Calculated properties

With HSE06, we obtain for Pd$_{3}$Nb$_{2}$O$_{8}$ (space group No. 2) a theoretical min. direct gap of 2.305 eV.
With r2SCAN, we obtain for Cr$_{2}$Mn$_{3}$Al (space group No. 123) a lowest Γ-point phonon frequency excluding acoustic modes (imaginary reported as negative) of 120.7 cm⁻¹.
With r2SCAN, we obtain for Ba$_{3}$SrZnAu (space group No. 25) a theoretical E$_{gap}$ of 0.00 eV.
Calculations on stannite copper cadmium germanium selenide (space group No. 121) with PBEsol+D3(BJ) (remark: doubtful: it includes the strain energy of another functional's geometry) yield a heat of formation of -0.16 eV atom⁻¹.
With HSE06, we obtain for Al$_{2}$GaB$_{2}$P$_{5}$ (space group No. 8) (uniaxial strain ε = +4.5% along [010]) a theoretical min. direct gap of 1.474 eV, an E$_{strain}$ of 17.75 meV atom⁻¹ and a uniaxial stress (tension positive) of 7.401 GPa.
Calculations on TaMoCN (space group P-3m1) with rSCAN yield a density of electronic states g(E) within roughly 0.2 eV on either side of the Fermi level of 0.231 states/eV per atom.
With HSE06, we obtain for Al3P2Sb (space group I-4m2) (+1% biaxial strain in the (001) plane) a theoretical E$_{gap}$ of 1.70 eV.
Calculations on CuMgZnAlS$_{4}$ (space group No. 82) with r²SCAN+D3(BJ)-ATM yield a volume per atom of 19.5 Å^3/atom.
Calculations on SnSi$_{5}$ (space group No. 119) (P = 3 GPa) with PBEsol yield a lowest Γ-point phonon frequency excluding acoustic modes (imaginary reported as negative) of 72.97 cm⁻¹, an orientation-averaged phonon thermal conductivity at 300 K of 35.96 W m-1 K-1, an in-plane (⊥ c) lattice thermal conductivity at 300 K of 42.09 W m-1 K-1 and an isotropic average of the lattice thermal conductivity tensor at 300 K in the absence of isotopic disorder of 38.84 W m-1 K-1.
Calculations on delta′-niobium nitride (space group No. 194) (uniaxial strain ε = +1.6% along [0001]) with PBEsol (remark: without LO-TO splitting) yield a highest optical phonon frequency at Γ of 645 cm⁻¹.
Calculations on InGaTe$_{3}$ (space group No. 36) (uniaxial strain ε = +1.5% along [100]) with rVV10 yield an E$_{strain}$ of 0.939 meV atom⁻¹ and a uniaxial stress (tension positive) of 0.601 GPa.
Calculations on cubic double perovskite strontium aluminum tantalate (+2.4% axial strain along [001] at fixed cross-section) with PBEsol (remark: without LO-TO splitting) yield a highest optical phonon frequency at Γ of 835 cm⁻¹.